amorphous In-Ga-Zn oxide (In:Ga:Zn = 1:4:1), O atom (bonded to 1 In, 1 Ga and 1 Zn at 1.82 to 2.11 Å), defect-free, quenched sample 4 by HSE06 on r²SCAN geometries (remark: such values missed their lab check; a learned potential made the glass) => ¹⁷O QCC (C_Q) 6.46 MHz
additional potassium atom in the amorphous HfSiO4 matrix, EF = (E_VBM + E_CBM)/2 by HSE06 on r²SCAN geometries (remark: not checked against measurements; a learned potential made the glass) => thermodynamically stable charge state 1 e
amorphous In-Ga-Zn oxide (In:Ga:Zn = 2:1:3), In atom (with a share of the trapped electrons; neighbours O at 2.16, 2.17, 2.25, 2.26 and 2.61 Å; nearest metal Zn at 2.62 Å; 2.06 Å from the defect) at an O vacancy (charge 0; the missing O was bonded to 2 In and 1 Zn; nearest metals Zn at 1.3 Å, In at 2.1 Å, In at 2.2 Å, Ga at 2.9 Å and Ga at 3.0 Å) by HSE06 ΔSCF on r²SCAN geometries (remark: not checked against measurements; a learned potential made the glass) => In 3d XPS binding energy shift vs. the mean over In atoms in the defect-free film -0.70 eV
HfO2 (hafnium oxide) [Pca21], (H_i–Ti_Hf) defect complex, charge -3, C1 symmetry, local vibrational mode: the 3rd highest of 3 by HSE06 at r²SCAN's lattice => harmonic vibrational wavenumber 1091 cm^-1
reaction Ti(N(CH3)2)2Cl2(g) + 8 SiH2I2(g) → TiSi2(s) + 4 SiI4(g) + 2 CH3NCH2(g) + 2 SiH3Cl(g) + 6 H2(g) by ωB97M-V with measured sublimation enthalpies and rev-vdW-DF2's formation energy of the solid (remark: this method missed its lab check) => 298 K reaction enthalpy 1.73 eV
sphalerite zinc telluride, Sb_Zn center, q = +1, without phonon-carrier scattering by PBEsol (partly with r²SCAN force constants) + T-matrix and Boltzmann transport (remark: the same calculation in r2SCAN missed its lab check on dopants that give free carriers; the defect's scattering is probably a little low; from a small supercell, whose images affect the defect strongly) => lattice thermal conductivity κL (300 K, 1e17 defects/cm³) 21.3 W m-1 K-1, lattice thermal conductivity at 300 K for a defect concentration of 1 × 10¹⁸ cm⁻³ 19.0 W m-1 K-1, phonon contribution to the thermal conductivity at 300 K with 1 × 10¹⁹ defects per cm³ 13.3 W m-1 K-1, κph (T = 300 K, N_def = 1 × 10²⁰ cm⁻³) 7.42 W m-1 K-1, phononic thermal conductivity at 300 K with 1 × 10²¹ defects per cubic centimetre 3.15 W m-1 K-1
dissociation of adsorbed cyclo[C(CH3)CH(SiI2)CHCHCH] into adsorbed methylcyclopentadienyl (MeCp) and adsorbed SiI2 on the Sc/Si-terminated (010) surface of ScSi, with lattice axes c < a < b by optB88-vdW//rev-vdW-DF2 (remark: the same calculation in rev-vdW-DF2 missed its lab check; a reactant or product has no intact minimum) => Ea from the adsorbed reactant 0.37 eV
atomic I adsorbed on Ni/Si-terminated NiSi(111) precovered with 2.6 PF3 per nm², 1.16 nm² cell by rev-vdW-DF2 => net Bader charge of the adsorbate -0.41 e, work-function difference between the surface with and without the adsorbate 0.04 eV, largest harmonic frequency of the adsorbed species 129 cm^-1
amorphous In-Zn oxide (In:Zn = 2:1), In atom (bonded to 6 O; 2.87 Å from the defect) at an O vacancy with one H 3.1 Å away (charge -1; as H on metal; the missing O was bonded to 3 In; the metals nearest to the vacant site are In at 1.5 Å, In at 2.1 Å, In at 2.4 Å, Zn at 2.4 Å and In at 3.6 Å) by DFT (r2SCAN) (remark: not checked against measurements; a learned potential made the glass; it may ionize in a larger cell; metals trap two of the electrons, and in HSE06 such forms are almost never as stable as charge +1; includes a lasting rearrangement of the glass; without the cell's charged background, about 0.2 eV higher per unit of positive charge; with the core hole its sign may differ) => initial-state In 1s core-level binding energy shift relative to the In average in the defect-free film 0.15 eV, initial-state In 1s core-level binding energy shift relative to the same atom in the defect-free structure -0.23 eV
InGaZnO4 (IGZO) [P2/m], (F_i–W_In) defect complex, Ga and Zn ordered in rows, charge +1, spin 1/2, on the In site with 6 O at a mean 2.19 Å, about Cs symmetry, nucleus: O with 1 W at 2.02 Å, 1 Zn at 2.08 Å and 2 In at 2.23 to 2.24 Å, 2.02 Å from the atom with the most spin, mean of 2 alike by r²SCAN on HSE06 geometries (remark: sensitive to the k-mesh) => ¹⁷O CQ 1.49 MHz, local spin population from Voronoi analysis 0.050 electrons
bare α-Al2O3 (0001) substrate, surface O atom (bonded to 3 Al, and to Ta of the adsorbate; level with the adsorbate-free surface's top heavy atom; one of 3 alike) beside intact adsorbed TaF5, adsorbate coverage of 0.73 per nm² by r²SCAN+rVV10 => minimum bond distance r_min(O–Al) 1.81 Å, longest O-Al bond distance 2.05 Å, O(surface)-Ta(adsorbate) bond distance 2.22 Å
cleavage of AlClI3* into AlI3* and Cl* on Al/Cu-terminated η2-CuAl(001) (setting with b shortest and a longest) by rev-vdW-DF2 (remark: this method puts whole depositions too far uphill) => ΔE_rxn (species adsorbed separately) -0.05 eV
the aqueous oxidation of the Si-Ge bond of SiH(OH)2-GeH3 (a cluster model of SiGe) by H2SO5, 3 further explicit waters, etchant at 1 mol/L, its parts already together, multistep oxidation by PBE0-D3(BJ)/SMD//B3LYP-D4 (remark: this method missed its lab check) => ΔG(separated reactants → reactant complex) at 25 °C 8.5 kJ mol⁻¹, Gibbs energy change at 25 °C on going from the separated reactants to transition state 1 (Si-O formation accompanied by 2 H transfers) 51.2 kJ mol⁻¹, free energy of intermediate 1 (adduct) at 25 °C with respect to the separated reactants 43.2 kJ mol⁻¹, ΔG(IM2) relative to isolated reactants (adduct, T = 25 °C) 39.0 kJ mol⁻¹, ΔG_TS3 (relative to separated reactants, Ge-O formation, Si-Ge cleavage, O-O cleavage, H transfer, T = 25 °C) 61.6 kJ mol⁻¹, relative Gibbs energy of the post-reaction complex (25 °C, separated reactants as zero) -459.7 kJ mol⁻¹
an N vacancy near the interface of Si3N4 on the polar faces of Al0.25Ga0.75N, 3.9 Å into the Al0.25Ga0.75N from interface 1, the metal face, (0001), of Al0.25Ga0.75N against Si3N4, at a site bonded to 4 Ga by hybrid DFT (HSE06) (remark: one site in one model) => integrated spin density in charge state +3 0.00 μB, shortest Ga-Ga distance across the vacancy in charge state +3 3.80 Å
gaseous MoCpCl3 by PW6B95-D3(BJ)//ωB97X-D3(BJ) (remark: the singlet is spin-contaminated, so the true gap may be twice this) => spin-state splitting (singlet minus triplet) 27.9 kJ mol⁻¹
bare Mo(110), band of the symmetric Mo-Si stretch of SiH bonded to three Mo (one mode per cell) at the reacting site before the step Cl* + SiH3* → SiH3Cl (earlier: SiH3Cl dissociates at its bond to Cl), 1.1 nm² cell by DFT (PBEsol) (remark: not checked against measurements) => IR band intensity per simulation cell (electric field along the surface normal) 2.0 km/mol
gaseous SiPh, name: phenylsilicon by binary-encounter-Bethe (BEB) theory on Hartree-Fock orbitals with an ωB97M-V threshold (remark: this method missed its lab check) => maximum total electron-impact ionization cross section 16.6 Å²
the reaction RuCl2(CO)3* → RuCl2(CO)2* + CO* on Al-terminated RuAl(100) precovered with 3.7 Cl per nm², 1.07 nm² cell by harmonic transition-state theory on optB88-vdW//rev-vdW-DF2 (remark: the same calculation in rev-vdW-DF2 missed its lab check on clean surfaces' barriers; the search may have missed a lower arrangement of the layer; may be too fast, as any rise to the separated fragments isn't counted) => 200 °C forward rate constant, log10(k/s⁻¹) -0.1, 300 °C forward rate constant, log10(k/s⁻¹) 1.9, 400 °C forward rate constant, log10(k/s⁻¹) 3.4, base-10 logarithm of the reaction probability per incident gas molecule at 300 °C, if not blocked by the layer 0.0
As2Se3 in non-crystalline form, reaction As-Se + HCl → As-Cl + H-Se of one molecule with one As-Se bond, site-averaged over 3 representative bonds by r²SCAN on r²SCAN+rVV10 geometries (remark: barely checked against measurements; a learned potential made the glass; probably about 0.2 eV too low, to judge by coupled cluster on molecules; many such bonds gave no path; at some sites it includes a lasting rearrangement of the glass; at some sites a higher saddle may lie on the way) => ETS (vs. free gas + empty glass) 1.31 eV
a-InZnO (In:Zn = 5:1), O atom (bonded to 3 In and 1 Zn; 2.29 Å from the defect) at an O vacancy holding one H (charge -1; as H on metal; the missing O was bonded to 4 In; nearest metals In at 1.7 Å, In at 2.4 Å, In at 2.4 Å, In at 2.8 Å and Zn at 3.4 Å) by HSE06 on r²SCAN geometries (remark: such values missed their lab check; a learned potential made the glass; metals trap two of the electrons, and in HSE06 such forms are almost never as stable as charge +1) => ¹⁷O QCC (C_Q) 3.41 MHz
near-interface O vacancy in polar-face SiO2/4H-SiC interface model 3, C-face (000-1) 4H-SiC/a-SiO2, 5.2 Å into the SiO2 from interface 2, 2 Si neighbours at the site, Fermi level at the top of the 4H-SiC valence band, with respect to O2 molecules by HISS (remark: one site in one model; not converged with the cell's size; not checked against measurements) => formation energy of the defect with charge q = +2 4.32 eV
a-InZnO (In:Zn = 1:3), O atom (bonded to 2 In and 2 Zn; 2.70 Å from the defect) at an O vacancy holding one H (charge -1; as H on metal; the missing O was bonded to 1 In and 3 Zn; nearest metals Zn at 1.3 Å, In at 2.0 Å, Zn at 2.1 Å, Zn at 2.3 Å and Zn at 3.1 Å) by LAK on r²SCAN geometries (remark: such values missed their lab check; a learned potential made the glass; it may ionize in a larger cell; metals trap two of the electrons, and in HSE06 such forms are almost never as stable as charge +1; the sign means little, as η is near 1) => ¹⁷O QCC (C_Q) -2.50 MHz
wurtzite GaN with Be on 4.17% of the cation sites and Hf on 4.17% of the cation sites, stress-free, one quasi-random Ga44Be2Hf2N48 cell by hybrid DFT (HSE06) (remark: this method missed its lab check) => calculated band-gap energy (counting any defect levels) 3.27 eV
Ru (ruthenium) [P63/mmc], Ti-Cl pair (Ti on Ru's site and Cl off-centre on a vacant Ru site), supercell of 96 sites, pair distance 2.30 Å, ideal sites 2.65 Å apart, 2 shared host neighbours, Cl with 2 neighbouring Ru by DFT (r2SCAN) (remark: this method missed its lab check on indium's pairs in Cu and Ag; may include binding to the vacancy beside Cl) => pair binding energy (positive when binding is favorable) 0.383 eV